Computed values

[a hydrogen-like model (on r2SCAN+rVV10's band mass)] MgHg2CdSe4 (I-42m), interstitial H (remark: a hydrogen-like estimate): defect's deepest level, from the nearer band edge = 0.01 eV, defect's donor level, below the conduction-band bottom = 0.01 eV